TASK run on oxygen vacancy with an added fluorine atom near the interface of SiO2 deposited on GaN(1-100), 0.7 Å into the amorphous SiO2 from interface 1 (remark: one site in one model; one charge is only metastable; the same calculation in HSE06 missed its lab check) finished: energy of the +1/0 transition level relative to the valence-band edge of GaN = 3.13 eV